crystal	symmetry	system	theory	remark	result
RuTiCN	#186	external pressure of 4 GPa	SCAN	-	calculated band gap 0.0 eV
MnCoPdNi	#25	+1% biaxial strain parallel to (010)	DFT (PBE)	-	density of states within about 0.2 eV of the Fermi level 0.758 states/eV per atom; mean Fermi velocity 2.877 10⁵ m/s; spin polarisation near the Fermi level -60.49 %; largest spin moment on one atom 3.646 μB; energy relative to the unstrained cell 1.358 meV/atom; mean in-plane stress, positive in tension 1.306 GPa
Ta3WC2	#156	-	r2SCAN meta-GGA	-	volume 13 Å³/atom
ordered Sn0.75Si0.25C	#215	-	PBE+D3	-	volume 15 Å³/atom
NbMoS2Se2	#156	+1.6% biaxial strain parallel to (0001)	PBE+D3(BJ)	-	strain normal to the (0001) plane -0.544 %
ScFeTe3	#221	-	AM05	doubtful	net magnetic moment 0.5 μB/atom
GeTe	#216	-	rVV10	-	density of states within about 0.4 eV of the Fermi level 0.291 states/eV per atom; energy relative to the rocksalt structure 254.2 meV/atom
ordered AgIn0.5Al0.5Se2	#39	-	MACE-MPA-0 (machine-learned potential)	-	volume 27 Å³/atom
FeS	-	sheet, -1.5% uniaxial strain in its plane, at right angles to a shortest lattice vector	optB88-vdW	-	work function 4.9 eV
NaVOSe	#25	-	DFT (PBEsol)	-	net magnetic moment 0.5 μB/atom
B1 LaBi	-	-	PBE+D4	-	volume 36 Å³/atom
ScGa2N3	Cm	-	DFT (PBEsol)	-	calculated smallest direct gap 2.170 eV
ordered In0.5Ga0.5As	#156	-	r2SCAN meta-GGA	-	volume 26 Å³/atom
HfNb3N4	#166	external pressure of 2 GPa	DFT (PBEsol)	-	change in volume -0.615 %
FePt3Ni2	#47	-	DFT (PBE)	-	net magnetic moment 0.9 μB/atom
Ti2PtNiSi2	#11	-	r2SCAN+rVV10	doubtful: it includes the strain energy of another functional's geometry	formation energy -1.0 eV/atom
AgCu2Al3	#42	+0.8% biaxial strain parallel to (001)	EAM (force field)	-	energy relative to the unstrained cell 0.557 meV/atom; mean in-plane stress, positive in tension 0.696 GPa
ordered BaZr0.5Ti0.5O3	#25	+1% equibiaxial strain in (010), other strain components zero	rigid-ion Morse (force field)	doubtful	energy relative to the unstrained cell 3.372 meV/atom; mean in-plane stress, positive in tension 3.785 GPa
In3AlAs4	P3m1	-	DFT (PBEsol)	-	density 5.195 g/cm³; mean distance to the nearest neighbour 2.565 Å; lattice constant a 4.222 Å; lattice constant c 13.90 Å; mean distance from the As site to its first shell of neighbours 2.589 Å
Nb2TiN3	#139	-	DFT (PBEsol)	-	resistivity times mean free path, ρλ (in the basal plane) 4.634 10⁻¹⁶ Ω m²; resistivity times mean free path, ρλ (along c) 6.720 10⁻¹⁶ Ω m²; Poisson's ratio (Hill average) 0.275; longitudinal speed of sound in a polycrystal 8.562 km/s; transverse speed of sound in a polycrystal 4.769 km/s; elastic Debye temperature 730.8 K
YInAlN3	#156	-1% biaxial strain parallel to (0001)	MACE-MPA-0 (machine-learned potential)	-	energy relative to the unstrained cell 2.737 meV/atom; mean in-plane stress, positive in tension -3.687 GPa
ordered YIn0.5Ga0.5O3	#187	-	DFT (PBEsol)	-	volume 13 Å³/atom
InGa6Sb7	#160	[11-20] axis strained uniaxially by +1%	DFT (PBE)	-	lattice constant a 4.442 Å; lattice constant c 75.92 Å; density 5.287 g/cm³; mean distance to the nearest neighbour 2.702 Å; shortest distance from Ga to its first shell of neighbours 2.687 Å; longest distance from Ga to its first shell of neighbours 2.718 Å
rhombohedral BaTiO3	#160	+2% biaxial strain parallel to (0001)	DFT (PBEsol)	-	hole mass (harmonic mean over directions) 1.321 m_e; energy relative to the unstrained cell 9.554 meV/atom; mean in-plane stress, positive in tension 5.847 GPa
EuOs4Pb12	#204	-	PBE+U	-	largest spin moment on one atom 6.770 μB
K2SnCl6	#225	uniaxially strained by +2.4% along [110], zero transverse strain	GW (G0W0@PBE)	-	calculated smallest direct gap 4.737 eV
fluorite-type Al2Cu	-	-	EAM (force field)	-	elastic constant C11 121.6 GPa; elastic constant C12 83.69 GPa; elastic constant C44 -6.82 GPa
AlB5N6	#187	-	rVV10	-	calculated band gap 3.1 eV
Ca2ScNbO6	#25	-	DFT (PBEsol)	-	calculated smallest direct gap 2.592 eV
cubic pyrochlore Cd2Nb2O7	-	-	DFT (PBEsol)	-	Poisson's ratio (Hill average) 0.283; longitudinal speed of sound in a polycrystal 6.539 km/s; transverse speed of sound in a polycrystal 3.595 km/s; elastic Debye temperature 511.8 K
SnZnO2	#99	-	MACE-MPA-0+D3(BJ) (machine-learned potential)	without LO-TO splitting	highest zone-center phonon frequency 532 cm-1
Li2O	Fm-3m	-	GW (G0W0@PBE)	-	calculated smallest direct gap 7.845 eV